First-principles data

## P₂ScTi₃ (space group I4mm, tetragonal)
r²SCAN results
volume per atom: 15.7 Å³ per atom

## Ge₂Ir (space group Fm3̄m, cubic)
PET-OMAD-S (machine-learned potential) results
volume per atom: 17.1 Å³ per atom

## Li2RaSnSe4 (space group I-42m)
HSE results
volume per atom: 28.1 Å³ per atom

## Co₅Ir₄ (space group I4/mmm, tetragonal)
r2SCAN+rVV10 results
volume per atom: 12.4 Å³ per atom

## NiZr₃ (space group Cmcm, orthorhombic)
r²SCAN results
volume per atom: 19.9 Å³ per atom

## ordered Hf₀.₅Zr₀.₅Ga (space group I4̄m2, tetragonal)
GGA-PBEsol results
volume per atom: 18.4 Å³ per atom

## GaHfTiZn (space group I4̄m2, tetragonal)
GGA-PBEsol results
volume per atom: 16.2 Å³ per atom

## CoRh₅W₆ (space group P1, triclinic)
r²SCAN results
volume per atom: 14.4 Å³ per atom

## AgAl₄Co₃ (space group Im3̄m, cubic)
GGA-PBEsol results
volume per atom: 12.4 Å³ per atom

## Ge₆PbSi₄Sn (space group C2, monoclinic)
r²SCAN results
volume per atom: 23.8 Å³ per atom

## CrIr2Pd (space group R-3m)
GGA-PBEsol results
volume per atom: 13.5 Å³ per atom

## Cd₄Se₂Te₃Zn (space group Cm, monoclinic)
GGA-PBEsol results
volume per atom: 30.3 Å³ per atom